First-principles data

1. amorphous In-Zn-O with In:Zn = 1:1, O atom (bonded to 1 In and 3 Zn; 2.55 Å from the defect) at interstitial H (charge -1; as a hydroxyl; nearest metals In at 2.2 Å, Zn at 2.3 Å, Zn at 2.3 Å, Zn at 2.5 Å and Zn at 2.8 Å): DFT (r2SCAN) (remark: not checked against measurements; a learned potential made the glass; it may ionize in a larger cell; metals trap two of the electrons, and in HSE06 such forms are almost never as stable as charge +1; without the cell's charged background, about 0.2 eV higher per unit of positive charge; with the core hole its sign may differ) O 1s binding energy shift in the initial-state approximation, relative to the O mean in the pristine film 0.44 eV, ΔEB(O 1s, initial state) with respect to the same site in the defect-free cell 0.10 eV
2. anatase TiO2 co-doped with 3 Sb and 1 Li on Ti sites per 16 formula units, lowest-energy config. found, stress σ = 0, s.g. C2, ideal anatase axes a ≤ b: DFT-LDA (remark: the same calculation in PBEsol on the r2SCAN+rVV10 structure missed its lab check) optical relative permittivity parallel to a 5.78, high-frequency dielectric constant along b 5.78, optical dielectric constant along the c axis 5.55
3. fluorinated (-111) surface of monoclinic ZrO2 with 18.0 F atoms per nm², reaction Zr(HCOO)2* + F* + HCOOH(g) → Zr(HCOO)3* + HF(g) at a top Zr atom (originally bonded to 6 F; already out on the surface, 6.4 Å from its lattice site), reconstructed surface, 1.33 nm² cell: ωB97M-V//r2SCAN+rVV10 (remark: not checked against measurements; includes a rearrangement of the surface; the surface has many rebuilt forms, and lower ones may exist; the surface is metastable, as it has a lower form) ΔE_rxn for the ligand-uptake step -0.03 eV
4. F_O in a-InGaZnO4, 4-site average, defect anion coordination 1 Ga + 1 Zn, EF = EC, chemical potentials from ½F2 and ½O2: hybrid DFT (HSE06) (remark: a learned potential made the glass; not checked against measurements; some sites trap no further electrons) E_f (q = +1) -0.83 eV
5. interstitial Ag in amorphous Ni50Ta50, starting positions at the largest voids, after relaxation, mean over sites: PBEsol on r2SCAN geometries (remark: the same calculation in r2SCAN missed its lab check; a learned potential made the glass; single hops understate the barrier to diffusion) minimum single-hop barrier 1.91 eV
6. reaction Hf(CH3O)(MeCp)2N* → Hf(MeCp)2N* + CH3O* on Hf/N-terminated HfN(100): r2SCAN+rVV10//rev-vdW-DF2 (remark: this method puts whole depositions too far uphill; an adsorbate's ring lies on the surface, and has nearly left its metal) ΔrE for separately adsorbed species 0.05 eV
7. C [Fd-3m], interstitial Mg, charge -2: PBEsol (partly with r2SCAN force constants) + T-matrix (remark: not checked against measurements; from a small supercell, whose images affect the defect strongly) lowest resonant phonon-scattering frequency, sharp or broad, from the scattering phase shifts 7.8 THz
8. Si, nearest-neighbor In_Si–Zn_Si pair, spin state with total moment 1 μB for defect charge 0 and 0 μB for defect charge -1: hybrid DFT (HSE06) (remark: such values missed their lab check) PL band width W(0 K) for electron capture by the 0 state 0.10 eV, PL FWHM (0 K, hole capture, initial charge -1) 0.05 eV
9. MoC [No. 187], Cd_C, chemical potentials bounded by the elemental phases or spontaneous vacancy formation, competing compounds not considered: DFT (r2SCAN) (remark: not checked against measurements) Cd impurity formation energy in the Mo-rich limit, referenced to bulk Cd 9.32 eV, Cd impurity formation energy in the C-rich limit, referenced to bulk Cd 9.75 eV
10. corundum (Al2O3), nearest-neighbor Ca_Al–Zr_Al pair, most stable geometry for each charge state: hybrid DFT (HSE06) (remark: not checked against measurements) relaxation volume in charge state -1 with the Fermi level at the valence band maximum 25.1 Å^3, charge-state -1 relaxation volume, Fermi level pinned to the conduction band edge 16.9 Å^3
11. N2H4 adsorbed on the Ir(111) surface precovered with 7.8 × 10^14 CO/cm², slab cell with a surface area of 1.03 nm²: rev-vdW-DF2 (remark: this method missed its lab check on clean surfaces; the layer rearranges into a higher form than its reference, and a lower one may exist) energy of adsorption (negative = exothermic) -1.49 eV, weakening of adsorption relative to the clean surface (positive if weaker) 0.23 eV
12. OH-covered a-SiO2 with 4.1 OH nm⁻², reaction O-H* + O-B(OH)2* → (O)2B(OH)* + H2O (condensation; following O-H* + BCl3 → O-BCl2* + HCl and then O-BCl2* + H2O → O-BCl(OH)* + HCl and then O-BCl(OH)* + H2O → O-B(OH)2* + HCl; the grafted B is bonded to one O of the surface), in-plane supercell area 1.45 nm²: transition-state theory on RPBE//r2SCAN+rVV10 (remark: not checked against measurements; one patch of a glass that a learned potential made) log10 of k in 1/s for the activated step at a temperature of 100 °C 2.7, log10 of k in 1/s for the activated step at a temperature of 200 °C 4.7, log10 of k in 1/s for the activated step at a temperature of 300 °C 6.0, log10 of k in 1/s for the activated step at a temperature of 400 °C 6.9
13. Hf in place of one N atom 2.1 Å below the TiN(100) surface, Hf relaxes off the site: r2SCAN+rVV10 on rescaled rev-vdW-DF2 geometries (remark: the same calculation in rev-vdW-DF2 missed its lab check on pure metals; metastable, as a structure with a displaced host atom lies over 1 eV lower) E_f(Hf_N) with μ_Hf from bulk Hf and μ_N = E(NH3, g) − 3/2 E(H2) 12.26 eV, E_segr from a like site at 4.3 Å depth to this site (negative if exothermic) 0.36 eV
14. MgZn3Se4 [No. 215], Sb_Zn, alloy with an ordered atomic arrangement: hybrid DFT (HSE06) zero-phonon transition energy for hole capture by the q = 0 defect 1.96 eV, structural relaxation energy after a defect of charge 0 captures a hole 0.79 eV, mean energy of the phonons coupled to hole capture by a centre of charge 0 15 meV, lower limit on the Huang–Rhys factor for hole capture by a center of charge 0 51.5, classical barrier for nonradiative hole capture in charge state 0 0.44 eV, PL band maximum ħω_max for radiative capture of a VBM hole in charge state 0 1.17 eV
15. defective monoclinic ZrO2 (P21/c) containing non-charge-compensated O vacancies, 3.12% of O sites, coherent with the polar phase's (111) plane at 0% biaxial strain, in its own energetically preferred orientation, Zr32O62 simulation cell: r2SCAN+rVV10 (remark: the monoclinic phase is strongly distorted) mean qB(Zr) 2.62 e
16. β-Ga2O3, nearest-neighbor Ca_Ga–Zr_Ga pair, charge 0, on the Ga site with 6 O at 1.94 to 2.07 Å, atom: Ca with 6 O at 2.16 to 2.35 Å, part of the defect: HSE06 ΔSCF on r2SCAN geometries (remark: such values missed their lab check, which had only other elements) Ca 2p core-level shift with respect to Ca_Ga in the -1 charge state 0.50 eV
17. CaF2(111), reaction Ca* + 2 F* + 2 Si(CH3)3(OCH3)(g) → Ca vacancy + Ca(OCH3)2(g) + 2 SiF(CH3)3(g) at a top Ca atom (originally bonded to 7 F), 1.52 nm² cell: ωB97M-V//r2SCAN+rVV10 (remark: r2SCAN+rVV10 missed its lab check on which materials etch) net reaction energy per atom removed 6.94 eV
18. F transfer to the surface (NbF5* → NbF4* + F*) on the Si-terminated NbSi2(10-12) slab with a preadsorbed Cl layer of 7.8 atoms nm⁻², slab cell with a surface area of 1.53 nm²: harmonic transition-state theory on RPBE//rev-vdW-DF2 (remark: the surface itself rearranges; the layer rearranges into a lower form than its reference; the layer has a lower arrangement that the search missed; counts from the reactant's rearranged layer; may be too fast, as any rise to the separated fragments isn't counted; the reactant is unbound in this method, so this means little) log10 of the forward rate coefficient in s⁻¹ at 200 °C 0.7, log10 of the forward rate coefficient in s⁻¹ at 300 °C 2.6, log10 of the forward rate coefficient in s⁻¹ at 400 °C 3.9
19. amorphous Ga-Zn-O with Ga:Zn = 2:1, O atom (bonded to 2 Ga and 1 Zn; 3.32 Å from the defect) at an O vacancy (charge +2; the missing O was bonded to 3 Ga; nearest metals Ga at 2.5 Å, Ga at 3.3 Å, Zn at 3.3 Å, Zn at 3.4 Å and Ga at 3.5 Å): DFT (r2SCAN) (remark: not checked against measurements; a learned potential made the glass; includes a lasting rearrangement of the glass; without the cell's charged background, about 0.2 eV higher per unit of positive charge; with the core hole its sign may differ) O 1s binding energy shift in the initial-state approximation, relative to the O mean in the pristine film 0.25 eV, ΔEB(O 1s, initial state) with respect to the same site in the defect-free cell 0.48 eV
20. Ge4Se3S [No. 2], Au_Ge, chemically ordered alloy, 2i lattice site, coordination shell of 1 S and 2 Se with mean radius 2.53 Å: hybrid DFT (HSE06) nearest-neighbour Au–S distance, charge state 0 2.34 Å, distance of the Au atom from the lattice site, charge 0 0.87 Å, nearest-neighbour Au–S distance, charge state -1 2.41 Å, distance of the Au atom from the lattice site, charge -1 0.89 Å, nearest-neighbour Au–Ge distance, charge state -3 2.52 Å, distance of the Au atom from the lattice site, charge -3 0.34 Å
21. H-terminated Ge(111) (one H per surface Ge atom), etch step (*Ge)Ge(OH)3 + HF(g) → *GeH + GeF(OH)3(g) (HF breaking the last Ge-Ge back bond), A_cell = 1.25 nm²: r2SCAN+rVV10 (remark: its k-points omit Γ, so the gap may be too wide) calculated Eg of the thin slab before reaction, surface states included 1.49 eV, calculated energy gap Eg of the thin slab with its surface states at the transition state 1.49 eV, calculated HOMO–LUMO gap of the thin slab after the step (including surface states, any gaseous product removed) 1.49 eV
22. amorphous Si3N4 with 4.3 F and 4.3 NH per nm², surface N atom (bonded to H and 2 Si, and to W of the adsorbate; 0.7 Å below the adsorbate-free surface's top heavy atom) beside intact adsorbed WF6, coverage 0.86 per nm²: r2SCAN on r2SCAN+rVV10 geometries (remark: one small patch, and a learned potential made the glass; the surface is metastable, as it has a lower form; at best metastable, as a reacted form is lower) atoms-in-molecules (AIM) charge on N in the ground state -1.85 e, Bader atomic charge q(N) in the core-hole final state, hole charge counted -1.54 e
23. the reaction SiHCl3* → SiHCl2* + Cl* on Co/Si-terminated CoSi(100) precovered with 3.4 CH2CHCH2 per nm², 1.17 nm² cell: r2SCAN+rVV10//rev-vdW-DF2 (remark: the same calculation in rev-vdW-DF2 missed its lab check on clean surfaces' barriers; the layer rearranges into a higher form than its reference, and a lower one may exist; the barrier may be too high, as the path starts above the reactants' lowest state; the barrier may be too low, as DFT didn't follow the whole path; the slab's lower magnetic state isn't used) barrier height from the adsorbed reactant to the transition state 0.77 eV, Ea of the reverse step, with the products adsorbed apart as the reference 1.23 eV
24. GeH2(GeH3)-GeH3 + HO2⁻ reaction (aqueous Ge-Ge oxidation, cluster model of Ge), with 1 more explicit water and 1 M etchant, oxidation in one step: ωB97M-V/C-PCM//B3LYP-D4 (remark: this method missed its lab check; the change with temperature is unreliable; with so few waters the barrier may be far off; ωB97M-V's barriers for Ge and SiGe are far above those from measured etch rates) log10 k (Eyring, per bond, k in s⁻¹, 80 °C, 1 M etchant) -2.3